We ran DFT (PBEsol) on Zr substituting for Zn (site 2 of 2) in 4H-ZnS (space group P63mc) (1 in 16) and found that its substitutional energy is 1.29 eV.
When a C-for-N substitution in γ′-tetracobalt nitride (1-in-8 replacement) is calculated with DFT-LDA (remark: doubtful: it includes the strain energy of another functional's geometry), the substitutional energy is 1.38 eV.
When an In-for-Mg substitution in alpha-dimagnesium tricarbide (1-in-16 replacement) is calculated with DFT-LDA (remark: doubtful: it includes the strain energy of another functional's geometry), the substitutional energy is 2.90 eV.
When a Mo-for-Al substitution in chalcopyrite copper aluminium ditelluride (1-in-8 replacement) is calculated with MS0 (remark: doubtful: it includes the strain energy of another functional's geometry), the substitutional energy is 3.11 eV.
When a Mo-for-Ti substitution (site 2 of 2) in C2NTi3 (space group C2/m) (1-in-15 replacement) is calculated with r2SCAN+D3(BJ)-ATM+SOC (remark: doubtful: it includes the strain energy of another functional's geometry), the substitutional energy is 2.35 eV.
When Ni substituting for Fe in FeZn6 (space group Fm-3m) (1 in 4) is calculated with OFR2 (remark: doubtful: it includes the strain energy of another functional's geometry), the substitutional energy is -0.10 eV.
We ran PET-MAD-S 1.6 (machine-learned potential) on Bi substituting for Sn (site 2 of 3) in MgSn5Te6 (space group C2/m) (1 in 15) and found that its substitutional energy is 0.27 eV.
We ran optB88-vdW on a Sb-for-S substitution (site 2 of 3) in Hf3S3Se7Sn2 (space group P3m1) (1-in-9 replacement) (remark: doubtful: it includes the strain energy of another functional's geometry) and found that its substitutional energy is 3.32 eV.
When an As-for-Se substitution (site 4 of 4) in PdPt5Se12 (space group C2/m) (1-in-24 replacement) is calculated with PET-OMat-S (machine-learned potential) (remark: doubtful: it includes the strain energy of another functional's geometry), the substitutional energy is 0.51 eV.
When Bi substituting for Sn in Zn2SnSiN4 (space group I-4) (1 in 5) is calculated with DFT (PBEsol), the substitutional energy is 2.68 eV.
When a Sc-for-Ta substitution (14-fold site) in Al3Ta5 (space group Fmmm) (1-in-20 replacement) is calculated with r2SCAN meta-GGA, the substitutional energy is 0.51 eV.
When a Bi-for-Se substitution (site 1 of 2) in Cu2HgSSe3Sn (space group Cm) (1-in-12 replacement) is calculated with r2SCAN meta-GGA, the substitutional energy is 1.41 eV.
When a Ge-for-Al substitution (next to 2 Co and 6 Fe) in Al2CoFe (space group Pmma) (1-in-16 replacement) is calculated with SevenNet-0 (machine-learned potential), the substitutional energy is 0.27 eV.
We ran r2SCAN meta-GGA on a Bi-for-S substitution in ε-indium sulphide (1-in-18 replacement) and found that its substitutional energy is 2.91 eV.
We ran r2SCAN meta-GGA on Ta substituting for V in NbVFe2 (space group P4/mmm) (1 in 8) (remark: doubtful) and found that its substitutional energy is 0.19 eV.
We ran DFT (PBEsol) on a Cu-for-Si substitution in tantalum disilicide (TaSi2) (space group P3212) (1-in-18 replacement) and found that its substitutional energy is 1.01 eV.